Computed values

Task: estimate the PBE result for tetragonal HgSc2S4 [No. 111].
Answer: C<sub>13</sub> 21.19 GPa, C<sub>33</sub> 30.92 GPa, C<sub>44</sub> 13.12 GPa, ν<sub>H</sub> 0.329, longitudinal wave velocity of the polycrystalline aggregate 3.324 km/s and transverse sound velocity v<sub>t</sub> of the polycrystalline aggregate 1.677 km/s

Task: estimate the r²SCAN result for wurtzite AlP [P63mc].
Answer: C<sub>13</sub> 43.96 GPa, C<sub>33</sub> 188.4 GPa, C<sub>44</sub> 41.42 GPa, ν<sub>H</sub> 0.265, H<sub>V</sub> (empirical estimate) 7.642 GPa and longitudinal wave velocity of the polycrystalline aggregate 8.215 km/s
In the lab, AlP (F-43m) shows a microindentation hardness of 5.5 GPa.

Task: estimate the AM05 result for CuAu-I ordered InGaAs<sub>2</sub> (remark: doubtful).
Answer: C<sub>13</sub> 43.47 GPa, C<sub>33</sub> 91.29 GPa and C<sub>44</sub> 41.88 GPa

Task: estimate the PBEsol result for CuCNSe [R3m, rhombohedral].
Answer: C<sub>13</sub> 31.95 GPa, C<sub>33</sub> 188.1 GPa, C<sub>44</sub> 8.45 GPa, ν<sub>H</sub> 0.358, longitudinal wave velocity of the polycrystalline aggregate 4.310 km/s and transverse sound velocity v<sub>t</sub> of the polycrystalline aggregate 2.025 km/s

Q: What does LDA give for Hg<sub>2</sub>SSe [R-3m, rhombohedral]?
A: The C<sub>13</sub> is 68.10 GPa, the C<sub>33</sub> is 114.5 GPa, the C<sub>44</sub> is 29.56 GPa, the ν<sub>H</sub> is 0.356, the longitudinal wave velocity of the polycrystalline aggregate is 3.427 km/s and the transverse sound velocity v<sub>t</sub> of the polycrystalline aggregate is 1.618 km/s.

Q: What does PBE give for YScInN3 [I4mm]?
A: The C<sub>13</sub> is 114.3 GPa, the C<sub>33</sub> is 237.4 GPa and the C<sub>44</sub> is 112.8 GPa.

Q: What does LDA give for ScInN<sub>2</sub> [P4/mmm, tetragonal]?
A: The C<sub>13</sub> is 135.7 GPa, the C<sub>33</sub> is 335.9 GPa and the C<sub>44</sub> is 133.7 GPa.

Task: estimate the r2SCAN+rVV10 result for GeSc<sub>4</sub>Te<sub>7</sub> [P-3m1, trigonal].
Answer: C<sub>13</sub> 14.45 GPa, C<sub>33</sub> 45.01 GPa, C<sub>44</sub> 14.32 GPa and ν<sub>H</sub> 0.236

Q: What does PBEsol give for Mg<sub>2</sub>PBr [P-6m2, hexagonal]?
A: The C<sub>13</sub> is 23.26 GPa, the C<sub>33</sub> is 121.3 GPa, the C<sub>44</sub> is 23.09 GPa and the ν<sub>H</sub> is 0.368.

Task: estimate the LDA result for WP (tungsten monophosphide) [P-6m2, hexagonal].
Answer: C<sub>13</sub> 192.5 GPa, C<sub>33</sub> 562.4 GPa, C<sub>44</sub> 194.7 GPa, ν<sub>H</sub> 0.255, longitudinal wave velocity of the polycrystalline aggregate 6.128 km/s and transverse sound velocity v<sub>t</sub> of the polycrystalline aggregate 3.514 km/s

Task: estimate the rev-vdW-DF2 result for wurtzite boron monophosphide.
Answer: C<sub>13</sub> 21.43 GPa, C<sub>33</sub> 451.2 GPa, C<sub>44</sub> 134.5 GPa, ν<sub>H</sub> 0.123, H<sub>V</sub> (empirical estimate) 24.64 GPa and longitudinal wave velocity of the polycrystalline aggregate 11.34 km/s
Experiment gives BP (F-43m) a Poisson's ratio of 0.19. Experiment gives BP (sphalerite, F-43m) a microindentation hardness of 32 GPa (100 g load).

Q: What does PBE give for Au<sub>3</sub>TaSe<sub>3</sub>S [R3m, rhombohedral]?
A: The C<sub>13</sub> is 22.39 GPa, the C<sub>33</sub> is 50.70 GPa and the C<sub>44</sub> is 19.18 GPa.

Task: estimate the r2SCAN+D3(BJ) result for ZrSSe [P3m1].
Answer: C<sub>13</sub> 8.81 GPa, C<sub>33</sub> 38.35 GPa, C<sub>44</sub> 10.49 GPa and ν<sub>H</sub> 0.222

Q: What does BLYP give for MgAg2SiS4 [I-4]?
A: The C<sub>13</sub> is 43.46 GPa, the C<sub>33</sub> is 62.18 GPa and the C<sub>44</sub> is 21.44 GPa.

Task: estimate the PBE result for ScBi<sub>2</sub>AlO<sub>6</sub> [P-6m2, hexagonal].
Answer: C<sub>13</sub> 118.9 GPa, C<sub>33</sub> 212.9 GPa, C<sub>44</sub> 79.92 GPa, ν<sub>H</sub> 0.356, longitudinal wave velocity of the polycrystalline aggregate 5.444 km/s and transverse sound velocity v<sub>t</sub> of the polycrystalline aggregate 2.572 km/s

Task: estimate the PBEsol result for In5AlP6 [P-4m2].
Answer: C<sub>13</sub> 54.91 GPa, C<sub>33</sub> 97.73 GPa, C<sub>44</sub> 45.18 GPa, ν<sub>H</sub> 0.290, H<sub>V</sub> (empirical estimate) 5.149 GPa and longitudinal wave velocity of the polycrystalline aggregate 5.090 km/s